DFT results

| Compound | Space group | Functional | Result |
|---|---|---|---|
| PdGeTe4 | Cmc21 | r2SCAN+rVV10 | shortest Pd–Ge distance 2.43 Å; shortest Ge–Te distance 2.69 Å; shortest Pd–Te distance 2.74 Å; first-neighbor distance r(Te–Te) 2.76 Å |
| Li2PbGeSe4 | Cm | r2SCAN shifted to the HSE06 gap with spin–orbit coupling | n(589 nm) at 58° from the a axis 3.19; 589 nm refractive index for polarization 18° off the c-axis 3.26; n (E ∥ b, λ = 589 nm) 3.57 |
| potassium thallium beryllium bromide KTlBeBr4 | P21/m | r2SCAN+rVV10 | average Bader volume of K 21.0 Å^3; average Bader volume of Tl 32.5 Å^3; average Bader volume of Be 2.1 Å^3; average Bader volume of Br 37.9 Å^3 |
| Pu3Br3Cl4 | I-43d | r2SCAN+rVV10 | μ_0M_s 0.73 T; DOS spin polarization at E_F 100 % |